NaCe₃GeS₇ in P6₃ by r2SCAN shifted to the HSE06 gap → direct-transition absorption onset at α = 1 × 10⁴ cm⁻¹ 3.15 eV, calculated onset energy in excess of the band gap E_g 0.26 eV, direct-transition absorption onset at α = 10 × 10⁴ cm⁻¹ 4.66 eV, direct-transition absorption coefficient α(589 nm) 0.00 per μm, ideal PCE at 0.5 μm absorber thickness (direct transitions only) 2.2 %
Li₃LaY₂Se₆ (lithium lanthanum yttrium selenide) in C2/m by r²SCAN → energy offset between the first and second valence bands 0.09 eV